In3Cu2Sc in P6/mmm; PBEsol; lowest optical phonon at the zone centre (negative if imaginary) -62.08 cm⁻¹
strontium carbonate in R3m, +1% uniaxial strain along [1-100]; HSE06; lowest optical phonon at the zone centre (negative if imaginary) 86.00 cm⁻¹
Te2O3F2 in P-1, +2% biaxial strain in the (001) plane; r2SCAN+D3(BJ); lowest optical phonon at the zone centre (negative if imaginary) 75.23 cm⁻¹
strontia in P63/mmc; vdW-DF2; lowest optical phonon at the zone centre (negative if imaginary) 125.2 cm⁻¹
Zr2S in P63/mmc; HSE06; lowest optical phonon at the zone centre (negative if imaginary) 89.34 cm⁻¹
chalcopyrite zinc tin antimonide, -1% uniaxial strain along [110]; SOGGA; lowest optical phonon at the zone centre (negative if imaginary) 38.71 cm⁻¹
PdHf2Mg2 in I4/mmm; HSE06; lowest optical phonon at the zone centre (negative if imaginary) 64.51 cm⁻¹
RuPt in P4/mmm, +4.5% shear strain between [100] and [001]; HSE06; lowest optical phonon at the zone centre (negative if imaginary) 146.8 cm⁻¹
SnAu5 in R32, at 10 GPa; r2SCAN; lowest optical phonon at the zone centre (negative if imaginary) 45.55 cm⁻¹
LiYTeSe in R3m; LDA; lowest optical phonon at the zone centre (negative if imaginary) 106.4 cm⁻¹; mean electronic relative permittivity 8.700; long-wavelength refractive index (mean over directions) 2.950; birefringence (extraordinary less ordinary index) -0.328
InPt2Y2 in Immm; PET-OMat-S (machine-learned potential); lowest optical phonon at the zone centre (negative if imaginary) 44.14 cm⁻¹
BiAg5Ba2Se5S in Cm; PBEsol; lowest optical phonon at the zone centre (negative if imaginary) 19.88 cm⁻¹
luzonite Cu3AsS4, +3% uniaxial strain along [100], other dimensions held; r2SCAN; lowest optical phonon at the zone centre (negative if imaginary) 73.73 cm⁻¹
In2CuAsS2 in I-4m2; vdW-DF2; lowest optical phonon at the zone centre (negative if imaginary) 40.85 cm⁻¹
rock salt barium monoxide, +1.2% biaxial strain in the (001) plane; PBEsol; lowest optical phonon at the zone centre (negative if imaginary) 12.00 cm⁻¹; mean electronic relative permittivity 4.268; long-wavelength refractive index (mean over directions) 2.066; birefringence (extraordinary less ordinary index) 0.014 [lab value: unstrained BaO (Fm-3m): refractive index 1.98 (at 589 nm, made by fusion); unstrained BaO (rocksalt, Fm-3m): electronic permittivity 3.83]
PdZr2Sb3 in P-4m2, +3% biaxial strain in the (001) plane, other dimensions held; r2SCAN; lowest optical phonon at the zone centre (negative if imaginary) 52.49 cm⁻¹
ScInAl2N4 in P-4m2; PET-OMat-S (machine-learned potential); lowest optical phonon at the zone centre (negative if imaginary) 119.4 cm⁻¹
Zr3C2 in P-3m1, -0.75% biaxial strain in the (11-20) plane; HSE06; lowest optical phonon at the zone centre (negative if imaginary) 122.7 cm⁻¹
AlCu2Ti in Fm-3m, +2% biaxial strain in the (110) plane, other dimensions held; r2SCAN; lowest optical phonon at the zone centre (negative if imaginary) 124.7 cm⁻¹
WSi3C4 in Amm2, -4.5% biaxial strain in the (001) plane, other dimensions held; MACE-MPA-0 (machine-learned potential); lowest optical phonon at the zone centre (negative if imaginary) 135.0 cm⁻¹
Al3Ni2Rh in P4/mmm; PET-OMat-S (machine-learned potential); lowest optical phonon at the zone centre (negative if imaginary) 122.8 cm⁻¹
MnPtCoNi5 in P4/mmm; PBEsol; lowest optical phonon at the zone centre (negative if imaginary) 125.1 cm⁻¹
AgInGa4S4Se4 in P-42m, +1.5% shear strain between [110] and [001]; HSE06; lowest optical phonon at the zone centre (negative if imaginary) 41.03 cm⁻¹
Li2AlF6 in P-3m1; PBEsol; lowest optical phonon at the zone centre (negative if imaginary) 25.00 cm⁻¹